First-principles data

formula & case & method & remark & result \\
\hline
otherwise H-covered Si(001)-2×1 with rebonded SB steps & reaction SiHCl3(g) → SiCl3* + H* (dissociative adsorption) at the two atoms of the upper terrace's last dimer (bare Si and bare Si), 4.73 nm² cell & r²SCAN+rVV10 & - & Si–Si distance for the bond formed in the reaction, in the product 2.33 Å; interatomic distance of the newly created H-Si bond in the reaction product 1.49 Å \\
Cl-covered Si(001)-2×1, with one C atom just under the site & reaction SiCl2(g) + Cl* → SiCl3* (insertion in a surface bond) at a surface Si atom, 2.36 nm² cell & r²SCAN+rVV10 & - & Si–Si distance for the bond formed in the reaction, in the product 2.38 Å; interatomic distance of the newly created Si-Cl bond in the reaction product 2.02 Å \\
clean Ge(001)-(2×1) with its surface layer replaced by Si & reaction SiH2Cl2(g) → SiHCl2* + H* (dissociative adsorption) at the two atoms of one dimer (bare Si and bare Si), A = 2.56 nm² per surface cell & r²SCAN+rVV10 & - & Si–Si distance for the bond formed in the reaction, in the product 2.32 Å; interatomic distance of the newly created H-Si bond in the reaction product 1.49 Å \\
clean Si$_{0.75}$Ge$_{0.25}$(001) surface with (2×1) periodicity & reaction SiH3CH3(g) → SiH2CH3* + H* (dissociative adsorption) at the two atoms of one dimer (bare Si and bare Si), A = 2.41 nm² per surface cell & r²SCAN+rVV10 & one random arrangement of the alloy & Si–Si distance for the bond formed in the reaction, in the product 2.34 Å; interatomic distance of the newly created H-Si bond in the reaction product 1.49 Å \\